ωB97M-V/SMD//B3LYP-D4 gives the first transition state in the aqueous cleavage of the Si-Si bond of SiH3-SiH3 (a cluster model of silicon) by water (helped by ethylenediamine) (3 further explicit waters, etchant at 1 mol/L, associative path; at this point: Si-O forms and H transfer) a Si–Si(leaving group) Wiberg bond index of 0.99, an IAO-derived charge of the silicon center of 0.46 e, a q_IAO(leaving Si) of 0.36 e and a Wiberg bond index (WBI) for the incipient Si–O bond of 0.19.
r2SCAN+rVV10 predicts that MoO2Cl2 adsorbed on a full inhibitor layer of butylphosphonic acid (bound by BuPO3H2 → PC4H10O3* + ½ H2; 5.7 per nm²), less one molecule per cell, on clean Ru(0001) (1.57 nm² cell) (remark: the reference layer relaxed to a lower form) has a closest Mo···O contact, Mo of the molecule to O of an inhibitor of 2.21 Å, a closest approach of the molecule's O to any surface Ru atom of 1.98 Å, a Δz of the precursor's Mo from the undisturbed layer's top heavy atom, positive above it of -5.9 Å and a Q_Bader(adsorbate) of -0.72 e.